Computed values

monoclinic Zn<sub>2</sub>As<sub>2</sub>O<sub>7</sub> [No. 12], on the lattice of Zn2V2O7 by DFT-PBE → m<sub>e</sub>* 0.28 m_0
TlAlF4 [I4/mcm], +0.75% biaxial strain in the (110) plane by DFT-PBE → m<sub>e</sub>* 0.54 m_0
rhombohedral AlSc<sub>3</sub>O<sub>6</sub> [No. 146] by DFT-PBE → m<sub>e</sub>* 2.46 m_0
monoclinic Y<sub>2</sub>Tl<sub>2</sub>S<sub>3</sub>O [No. 6], +2% biaxial strain in the (001) plane by DFT-PBE (remark: doubtful) → m<sub>e</sub>* 0.70 m_0